{"compound": "Cd5HgS5Te", "space_group": "P3m1", "system": "2 GPa", "method": "PBE0", "remark": "doubtful: the result may owe much to the strain of another method's geometry", "computed smallest direct gap [eV]": 1.044}
{"compound": "LiIn2Te3I", "space_group": "Cm", "method": "rSCAN", "computed smallest direct gap [eV]": 1.563}
{"compound": "C16H22Se8", "space_group": "P-1", "method": "r²SCANh", "remark": "doubtful", "computed smallest direct gap [eV]": 0.891}
{"compound": "Cd2InTaO6", "space_group": "R3", "method": "r2SCAN", "computed smallest direct gap [eV]": 2.716}
{"compound": "CdO6SrTaY", "space_group": "F-43m", "method": "PBEsol+U", "computed smallest direct gap [eV]": 2.421}
{"compound": "CdPb2S3", "space_group": "I4/mmm", "method": "HSE06", "computed smallest direct gap [eV]": 1.525}
{"compound": "wurtz-stannite CdCu2Se4Si", "method": "PBEsol", "computed smallest direct gap [eV]": 0.386}
{"compound": "LaSiTe3", "space_group": "P-31m", "method": "HSE06+D3", "computed smallest direct gap [eV]": 1.709}
{"compound": "AsBa4Mg4O2P3", "space_group": "Amm2", "method": "HSE06", "computed smallest direct gap [eV]": 1.066}
{"compound": "Al2O5Pb2", "space_group": "Immm", "method": "evGW0@r²SCAN", "computed smallest direct gap [eV]": 4.054}
{"compound": "Pb2SSe3Zn2", "space_group": "P3m1", "method": "HSE12", "computed smallest direct gap [eV]": 2.244}
{"compound": "AlAsGaP", "space_group": "Pmm2", "system": "(001) biaxial strain, ε = -3%", "method": "sX-LDA", "computed smallest direct gap [eV]": 1.841}
{"compound": "Ge5H10N2Te2", "space_group": "C2/c", "system": "6 GPa", "method": "r²SCAN+rVV10+SOC", "computed smallest direct gap [eV]": 2.044}
{"compound": "C2H12F6N6Ti", "space_group": "C2/m", "method": "sX-LDA", "computed smallest direct gap [eV]": 4.044}
{"compound": "Cd2Zn4S5Te", "space_group": "P3", "system": "-4.5% biaxial strain in the (0001) plane", "method": "HSE06", "computed smallest direct gap [eV]": 2.524}
{"compound": "La2N4NbO2Ta", "space_group": "Pm", "method": "B3LYP", "computed smallest direct gap [eV]": 2.916}
{"compound": "AsGa4NP2", "space_group": "Cm", "system": "+3% [001] uniaxial strain, lateral dimensions fixed", "method": "HSE06", "computed smallest direct gap [eV]": 0.232}
{"compound": "CdAl2O4 (cadmium aluminate)", "space_group": "R3m", "method": "HSE06", "computed smallest direct gap [eV]": 3.800}
{"compound": "O10Sn3Sr4", "space_group": "I4/mmm", "system": "(100) biaxial strain, ε = +2.4%", "method": "r²SCAN50", "computed smallest direct gap [eV]": 7.019}
{"compound": "GaIn5As3Sb3", "space_group": "Pmm2", "system": "+1.2% uniaxial strain along [100]", "method": "HSE06", "computed smallest direct gap [eV]": 0.175}
{"compound": "AlNbO4 (aluminum niobate)", "space_group": "P21212", "system": "(100) biaxial strain, ε = +0.5%", "method": "evGW0@r²SCAN", "computed smallest direct gap [eV]": 4.460}
{"compound": "O12Sn3SrTi4", "space_group": "Amm2", "method": "GW (G0W0@r²SCAN)", "computed smallest direct gap [eV]": 2.965}
{"compound": "Al3InP4", "space_group": "Amm2", "system": "(100) biaxial strain, ε = -2%", "method": "r²SCAN0", "computed smallest direct gap [eV]": 2.924}
{"compound": "Br2ClTl3", "space_group": "P-3m1", "method": "SCAN", "computed smallest direct gap [eV]": 2.424}
{"compound": "SnPtO4", "space_group": "Cmmm", "system": "-0.75% biaxial strain in the (100) plane", "method": "HSE06", "computed smallest direct gap [eV]": 1.525, "energy relative to the unstrained cell [meV/atom]": 2.523, "mean in-plane stress, positive in tension [GPa]": -4.841}
{"compound": "GeTe4Zr", "space_group": "Cmc21", "system": "1.5 GPa", "method": "HSE06", "computed smallest direct gap [eV]": 0.720}
{"compound": "Hg3S5Zn2", "space_group": "I-4m2", "method": "HSE06", "computed smallest direct gap [eV]": 1.255, "median energy of the optical transitions [eV]": 5.968}
{"compound": "C2Cl3N", "space_group": "Cmc21", "system": "3 GPa", "method": "HISS", "computed smallest direct gap [eV]": 6.822, "hole mass (harmonic mean over directions) [m_e]": 1.726}
{"compound": "C4H8N2O4", "space_group": "C2/m", "system": "4 GPa", "method": "MN12-SX", "computed smallest direct gap [eV]": 4.713}
{"compound": "F2O2Pd", "space_group": "P-1", "system": "2 GPa", "method": "HSE06+D3", "computed smallest direct gap [eV]": 2.363}
{"compound": "Fe4Si3Ge3", "space_group": "C222", "method": "HSEsol", "computed smallest direct gap [eV]": 0.756}
{"compound": "InAl3STe5", "space_group": "Cm", "system": "at 3 GPa", "method": "r²SCAN+rVV10", "computed smallest direct gap [eV]": 0.815}